First-principles data

When Gd₂GeO₅ (Pnma, #62) is calculated with r2SCAN, the elastic constant (C11) is 209 GPa, the elastic constant (C12) is 95.9 GPa, the elastic constant (C13) is 101 GPa, the elastic constant (C22) is 246 GPa, the elastic constant (C23) is 126 GPa and the elastic constant (C33) is 220 GPa.
We ran r2SCAN+U on Fe₂(O₂)F₅ (Imma, #74) and found that its elastic constant (C11) is 150 GPa, its elastic constant (C12) is 59.4 GPa, its elastic constant (C13) is 13.8 GPa, its elastic constant (C22) is 135 GPa, its elastic constant (C23) is 21.9 GPa and its elastic constant (C33) is 17.1 GPa.